Simulation summary

We ran PBE0-D3(BJ)//ωB97X-D3(BJ) on the product-side complex on the gas-phase ligand-exchange pathway from TaHBr₄ + AlH₃ to TaH₂Br₃ + AlH₂Br (multiplicity: singlet) (remark: not checked against measurements) and found that its enthalpy at 298 K relative to the separated reactants is -167.0 kJ/mol.
We ran PBEsol ΔSCF on r2SCAN+rVV10 geometries on an O atom (bonded to C, and to Al of the surface) of intact adsorbed hexafluoroacetylacetone (enol) on AlN(101̄0) (clean surface) (at a coverage of 1.08/nm²) (remark: not checked against measurements; at best metastable, as a reacted form is lower) and found that its core-level O 1s binding-energy shift (relative to O bonded to C in gaseous Hhfac) is -2.06 eV.
We ran DFT-r2SCAN on interstitial Co (Coᵢ) in HfC (Fm3̄m) and found that its Bader charge of Co is 0.21 e, its magnetic moment of Co is 1.42 μB, its relaxation volume is 16.5 Å³, its shortest Co-C distance is 2.00 Å and its shortest Co-Hf distance is 2.30 Å.
We ran RPBE//rev-vdW-DF2 on CF2CCHCCF adsorbed on Al/Cu-terminated θ-CuAl2(101) (remark: the same calculation in rev-vdW-DF2 missed its lab check on binding energies) and found that its harmonic free energy of adsorption at 10 Pa (200 °C) is -0.95 eV, its harmonic free energy of adsorption at 10 Pa (300 °C) is -0.63 eV and its harmonic free energy of adsorption at 10 Pa (400 °C) is -0.30 eV.
When an As atom (bonded to 3 H, and to Pt of the surface) of intact adsorbed AsH3 on adsorbate-free Pt (111) facet (at a coverage of 0.94/nm²) is calculated with PBEsol ΔSCF on r2SCAN+rVV10 geometries (remark: its lab check passed, but had no case like this; its calibration, in a metal, may not carry over; at best metastable, as a reacted form is lower), the core-level As 3d5/2 binding energy (from the Fermi level, calibrated to one measured line) is 42.48 eV.
We ran LAK on r2SCAN geometries on an In atom (bonded to 5 O; 3.77 Å from the defect) at an O vacancy holding one H (charge -1; as H on metal; the missing O was bonded to 1 In, 1 Ga and 1 Zn; nearest metals Zn at 1.5 Å, In at 2.1 Å, Ga at 2.5 Å, Zn at 3.3 Å and Zn at 3.4 Å) in amorphous In-Ga-Zn oxide (In:Ga:Zn = 5:1:3) (remark: such values missed their lab check, which had only other elements; a learned potential made the glass; it may ionize in a larger cell; metals trap two of the electrons, and in HSE06 such forms are almost never as stable as charge +1; the sign means little, as η is near 1) and found that its quadrupole coupling C_Q of ¹¹⁵In is 329 MHz.
We ran HSE06 on r2SCAN geometries on an O atom (bonded to 4 In; 3.99 Å from the defect) at an O vacancy with one H 4.1 Å away (charge +1; as H on metal; the missing O was bonded to 4 In; the metals nearest to the vacant site are In at 2.2 Å, In at 2.3 Å, In at 2.5 Å, In at 2.7 Å and Zn at 2.9 Å) in indium zinc oxide (amorphous, 5 In per 1 Zn) (remark: such values missed their lab check; a learned potential made the glass) and found that its quadrupole coupling C_Q of ¹⁷O is 1.58 MHz.
When the vacancy-vacancy pair (v_Y–v_O) in cubic Y₂O₃ (Ia3̄) (charge 0, spin 1/2, on the Y site with 6 O at a mean 2.28 Å, about C1 symmetry, nucleus: O with 3 Y at 2.12 to 2.22 Å, 3.28 Å from the atom with the most spin) is calculated with DD-PBE0 on HSE06 geometries (remark: this charge is never the stable one), the isotropic ¹⁷O hyperfine coupling a is -2.61 MHz, the axial ¹⁷O hyperfine coupling b (A∥ = a + 2b) is -3.15 MHz and the net spin on the atom (in its Voronoi cell) is 0.018 electrons.